DFT results

AlOsO4 (P21/c, no. 14) was studied in DFT (r2SCAN) (remark: doubtful), where its average Os-site bond length (6 nearest neighbors) equals 1.952 Å.

Within hybrid DFT (HSE06), OsAsP (P2/m, no. 10) is found to have an average Os-site bond length (6 nearest neighbors) of 2.416 Å.

CuAg2OsO4 (P2/m, no. 10) was studied in DFT (r2SCAN), where its average Os-site bond length (6 nearest neighbors) equals 2.000 Å.